Computed values

When Rb2Li2ZrSe4 [C222] is calculated with r2SCAN+rVV10, the elongation of the equilibrium crystal shape is 1.06, the flatness of the Wulff construction is 1.25, the Wulff area fraction of the main facet family is 37 %, the average surface energy of the equilibrium crystal shape is 0.36 J/m², the energy of formation for a particle 5 nanometres in size is -1.409 eV/atom and the Wulff shape sphericity Ψ is 0.885. We ran r2SCAN meta-GGA on Mg3Pt2Ga [Fd-3m] and found that its elongation of the equilibrium crystal shape is 1, its flatness of the Wulff construction is 1, its Wulff area fraction of the main facet family is 40 %, its average surface energy of the equilibrium crystal shape is 1.203 J/m², its energy of formation for a particle 5 nanometres in size is -0.607 eV/atom and its Wulff shape sphericity Ψ is 0.96. We ran r2SCAN meta-GGA on monoclinic aluminum niobate and found that its elongation of the equilibrium crystal shape is 1.048, its flatness of the Wulff construction is 1.06, its Wulff area fraction of the main facet family is 29 %, its average surface energy of the equilibrium crystal shape is 0.95 J/m², its energy of formation for a particle 5 nanometres in size is -2.994 eV/atom and its Wulff shape sphericity Ψ is 0.87. We ran r2SCAN meta-GGA on Bi2In3O8 [C2/m] and found that its elongation of the equilibrium crystal shape is 1.04, its flatness of the Wulff construction is 2.836, its Wulff area fraction of the main facet family is 58 %, its average surface energy of the equilibrium crystal shape is 0.47 J/m² and its energy of formation for a particle 5 nanometres in size is -1.404 eV/atom. When TiSn2O6 [P4_2/mnm] is calculated with r2SCAN meta-GGA, the elongation of the equilibrium crystal shape is 1.4, the flatness of the Wulff construction is 1, the Wulff area fraction of the main facet family is 48 %, the average surface energy of the equilibrium crystal shape is 1.24 J/m², the energy of formation for a particle 5 nanometres in size is -2.203 eV/atom and the Wulff shape sphericity Ψ is 0.901. We ran r2SCAN meta-GGA on ScTi2PtN [I4/mcm] and found that its elongation of the equilibrium crystal shape is 1, its flatness of the Wulff construction is 1.008, its Wulff area fraction of the main facet family is 28 %, its average surface energy of the equilibrium crystal shape is 2.24 J/m², its energy of formation for a particle 5 nanometres in size is -1.185 eV/atom and its Wulff shape sphericity Ψ is 0.95. We ran r2SCAN meta-GGA on potassium tetraperoxoniobate [I-42m] and found that its elongation of the equilibrium crystal shape is 1, its flatness of the Wulff construction is 1.15, its Wulff area fraction of the main facet family is 66 %, its average surface energy of the equilibrium crystal shape is 0.37 J/m², its energy of formation for a particle 5 nanometres in size is -1.492 eV/atom and its Wulff shape sphericity Ψ is 0.92. When Zr6RuSb2 [P-62m] is calculated with r2SCAN meta-GGA, the elongation of the equilibrium crystal shape is 1.06, the flatness of the Wulff construction is 1, the Wulff area fraction of the main facet family is 45 %, the average surface energy of the equilibrium crystal shape is 1.547 J/m², the energy of formation for a particle 5 nanometres in size is -0.395 eV/atom and the Wulff shape sphericity Ψ is 0.96. We ran r2SCAN meta-GGA on CeSn3 [Pm-3m] and found that its elongation of the equilibrium crystal shape is 1, its flatness of the Wulff construction is 1, its average surface energy of the equilibrium crystal shape is 0.589 J/m², its energy of formation for a particle 5 nanometres in size is -0.407 eV/atom and its Wulff shape sphericity Ψ is 0.91. When Ta3Nb2Re [Cmmm] is calculated with r2SCAN+rVV10, the elongation of the equilibrium crystal shape is 1.01, the flatness of the Wulff construction is 1.01, the average surface energy of the equilibrium crystal shape is 3.05 J/m², the energy of formation for a particle 5 nanometres in size is 0.232 eV/atom and the Wulff shape sphericity Ψ is 0.95. When monoclinic GaAlO3 [C2/m] is calculated with r2SCAN+rVV10, the elongation of the equilibrium crystal shape is 1.28, the flatness of the Wulff construction is 1.502, the Wulff area fraction of the main facet family is 42 %, the average surface energy of the equilibrium crystal shape is 1.16 J/m², the energy of formation for a particle 5 nanometres in size is -2.621 eV/atom and the Wulff shape sphericity Ψ is 0.82. We ran r2SCAN meta-GGA on Sr3Lu4O9 [R32] and found that its elongation of the equilibrium crystal shape is 1.049, its flatness of the Wulff construction is 1, its average surface energy of the equilibrium crystal shape is 1.14 J/m², its energy of formation for a particle 5 nanometres in size is -3.343 eV/atom and its Wulff shape sphericity Ψ is 0.93. We ran r2SCAN+rVV10 on InTaS2 [P-6m2] (remark: with most of the surface rearranged) and found that its elongation of the equilibrium crystal shape is 1, its flatness of the Wulff construction is 2.014, its Wulff area fraction of the main facet family is 52 %, its average surface energy of the equilibrium crystal shape is 0.78 J/m², its energy of formation for a particle 5 nanometres in size is -0.884 eV/atom and its Wulff shape sphericity Ψ is 0.87. We ran r2SCAN+rVV10 on Sc4SeS4 [C2/m] and found that its elongation of the equilibrium crystal shape is 1.05, its flatness of the Wulff construction is 1.04, its Wulff area fraction of the main facet family is 62 %, its average surface energy of the equilibrium crystal shape is 0.707 J/m², its energy of formation for a particle 5 nanometres in size is -2.023 eV/atom and its Wulff shape sphericity Ψ is 0.83. We ran r2SCAN meta-GGA on Hf2NbC3 [P-3m1] and found that its elongation of the equilibrium crystal shape is 1, its flatness of the Wulff construction is 1, its Wulff area fraction of the main facet family is 100 %, its average surface energy of the equilibrium crystal shape is 1.69 J/m², its energy of formation for a particle 5 nanometres in size is -0.764 eV/atom and its Wulff shape sphericity Ψ is 0.81. When KTb2CuS4 [Cmcm] is calculated with r2SCAN+rVV10, the elongation of the equilibrium crystal shape is 1.06, the flatness of the Wulff construction is 1.009, the Wulff area fraction of the main facet family is 57 %, the average surface energy of the equilibrium crystal shape is 0.69 J/m², the energy of formation for a particle 5 nanometres in size is -1.813 eV/atom and the Wulff shape sphericity Ψ is 0.86. We ran r2SCAN+rVV10 on Zr4O [R-3] and found that its elongation of the equilibrium crystal shape is 1.03, its flatness of the Wulff construction is 1, its Wulff area fraction of the main facet family is 32 %, its average surface energy of the equilibrium crystal shape is 2.076 J/m², its energy of formation for a particle 5 nanometres in size is -0.937 eV/atom and its Wulff shape sphericity Ψ is 0.96. We ran r2SCAN meta-GGA on Mg5Ta3N8 [R-3m] and found that its elongation of the equilibrium crystal shape is 1.01, its flatness of the Wulff construction is 1, its Wulff area fraction of the main facet family is 100 %, its average surface energy of the equilibrium crystal shape is 1.28 J/m², its energy of formation for a particle 5 nanometres in size is -1.174 eV/atom and its Wulff shape sphericity Ψ is 0.81. We ran r2SCAN meta-GGA on MnCu5 [C2/m] and found that its elongation of the equilibrium crystal shape is 1.01, its flatness of the Wulff construction is 1.01, its average surface energy of the equilibrium crystal shape is 1.602 J/m², its energy of formation for a particle 5 nanometres in size is 0.150 eV/atom and its Wulff shape sphericity Ψ is 0.93. When Cu2HgGeTeSe3 [Cm] is calculated with r2SCAN+rVV10, the elongation of the equilibrium crystal shape is 1.03, the flatness of the Wulff construction is 1.1, the Wulff area fraction of the main facet family is 19 %, the average surface energy of the equilibrium crystal shape is 0.503 J/m², the energy of formation for a particle 5 nanometres in size is -0.141 eV/atom and the Wulff shape sphericity Ψ is 0.96. We ran r2SCAN+rVV10 on DyBiSe3 [R3m] and found that its elongation of the equilibrium crystal shape is 1 and its Wulff area fraction of the main facet family is 59 %. When infinite-layer LaNiO2 is calculated with r2SCAN meta-GGA, the elongation of the equilibrium crystal shape is 1, the flatness of the Wulff construction is 1.291, the Wulff area fraction of the main facet family is 36 %, the average surface energy of the equilibrium crystal shape is 1.19 J/m², the energy of formation for a particle 5 nanometres in size is -2.329 eV/atom and the Wulff shape sphericity Ψ is 0.95. We ran r2SCAN meta-GGA on Ba4BiInO8 [Cmmm] and found that its elongation of the equilibrium crystal shape is 1, its flatness of the Wulff construction is 1.213, its Wulff area fraction of the main facet family is 35 %, its average surface energy of the equilibrium crystal shape is 0.78 J/m², its energy of formation for a particle 5 nanometres in size is -2.257 eV/atom and its Wulff shape sphericity Ψ is 0.90. We ran r2SCAN+rVV10 on Bi3Te4 [R-3m] and found that its elongation of the equilibrium crystal shape is 1, its flatness of the Wulff construction is 2.09, its Wulff area fraction of the main facet family is 38 %, its average surface energy of the equilibrium crystal shape is 0.28 J/m², its energy of formation for a particle 5 nanometres in size is -0.104 eV/atom and its Wulff shape sphericity Ψ is 0.86.